First-principles data

We ran RPBE ΔSCF on r²SCAN+rVV10 geometries on a surface Co atom (bonded to 9 Co, and to Cl of the adsorbate; 0.1 Å above the adsorbate-free surface's top heavy atom; one of 5 alike) beside the adsorbed product of the step MoO2Cl* → MoO2* + Cl* (earlier: MoO2Cl2 dissociates at its bond to Cl) on clean Co(0001) surface (coverage 1.19 × 10¹⁴ cm⁻²) (remark: its lab check passed, but had no case like this; its calibration, in a metal, may not carry over; the product may have lower forms; about the mean of a spin-split line) and found that its binding energy E$_b$ of the cobalt 2p3/2 level with respect to the Fermi energy after calibration to one experimental line is 778.11 eV.
When a surface Co atom (bonded to 7 Si, and to Si of the adsorbate; 0.4 Å below the adsorbate-free surface's top heavy atom) beside reacted SiF4 (split into F3Si (on Co) and F (on Si)) on bare CoSi2(111), ending in a Si-Co-Si trilayer (coverage 0.91 per nm²) is calculated with r²SCAN ΔSCF on r²SCAN+rVV10 geometries (remark: its lab check passed, but had no case like this; its calibration, in a metal, may not carry over; other products may be lower), the binding energy E$_b$ of the cobalt 2p3/2 level with respect to the Fermi energy after calibration to one experimental line is 778.68 eV.